[r²SCAN+U] KV(SO4)2 (C2/m, no. 12): average second-order on-site IFC of K atoms = 30 N/m, average second-order on-site IFC of V atoms = 332 N/m, average second-order on-site IFC of S atoms = 1217 N/m, average second-order on-site IFC of O atoms = 369 N/m
[HSE06 with spin–orbit coupling] LiLa4CuO8 (Cmmm), electrons: absolute Seebeck coefficient S(T = 900 K) at doping level N = 1e+18 cm⁻³ = -758 uV/K, absolute Seebeck coefficient S(T = 900 K) at doping level N = 1e+19 cm⁻³ = -560 uV/K, absolute Seebeck coefficient S(T = 900 K) at doping level N = 1e+20 cm⁻³ = -361 uV/K, absolute Seebeck coefficient S(T = 900 K) at doping level N = 1e+21 cm⁻³ = -162 uV/K
[r²SCAN with spin–orbit coupling] AgSnAsTe3 (P21/m, no. 11), holes (remark: The undoped crystal's own electrons and holes change the coefficient by 10 μV/K or more up to 10¹⁹ per cm³ at 600 K and up to 10²⁰ at 900 K, and the second set's often at heavier doping and lower temperature too. Those values, of which some even have their sign reversed, hang on the gap, and on giving electrons and holes the same relaxation time. r2SCAN usually makes a gap too narrow. HSE06 gives these bands a gap of 0.54 eV): absolute Seebeck coefficient S(T = 600 K) at doping level N = 1e+18 cm⁻³ = -53 uV/K, absolute Seebeck coefficient S(T = 600 K) at doping level N = 1e+19 cm⁻³ = 258 uV/K, absolute Seebeck coefficient S(T = 600 K) at doping level N = 1e+20 cm⁻³ = 242 uV/K, absolute Seebeck coefficient S(T = 600 K) at doping level N = 1e+21 cm⁻³ = 72 uV/K
[HSE06 with spin–orbit coupling] K2Pb(OH)6 (R-3, no. 148), holes: absolute Seebeck coefficient S(T = 300 K) at doping level N = 1e+18 cm⁻³ = 786 uV/K, absolute Seebeck coefficient S(T = 300 K) at doping level N = 1e+19 cm⁻³ = 587 uV/K, absolute Seebeck coefficient S(T = 300 K) at doping level N = 1e+20 cm⁻³ = 389 uV/K, absolute Seebeck coefficient S(T = 300 K) at doping level N = 1e+21 cm⁻³ = 193 uV/K
[r2SCAN meta-GGA] Ca3NbN3 (Cmcm, no. 63), at T = 600 K: third- to second-order force ratio F_3/F_2 in percent at classical thermal displacements = 21, percentage contribution of four-phonon processes to the scattering of heat-carrying phonons = 18, off-diagonal contribution to lattice thermal conductivity in percent = 15
[r2SCAN meta-GGA] sodalite-type Cd4Al6O12S (remark: signs depend on the cell's orientation): lattice-mediated part of the Pockels coefficient r41 = 1.52 pm/V
[r2SCAN meta-GGA] SrGe6N8 (Imm2, no. 44) (remark: signs depend on the cell's orientation): purely electronic Pockels coefficient r23 = -0.50 pm/V, purely electronic Pockels coefficient r13 = -0.21 pm/V, purely electronic Pockels coefficient r42 = -0.51 pm/V, purely electronic Pockels coefficient r33 = 1.34 pm/V, purely electronic Pockels coefficient r51 = -0.20 pm/V
[PBEsol with spin–orbit coupling] Ti2SbP (P63/mmc, no. 194): λ_e-ph = 0.13, proportion of the total e-ph coupling strength λ carried by the three lowest-lying branches = 12 %, superconducting transition temperature = 0.00 K, T_c^aniso = 0.00 K, phonon-enhanced Sommerfeld coefficient = 3.2 mJ/(K² mol of formula units), total density of states at E_F (spin up + spin down) = 0.30 per eV per atom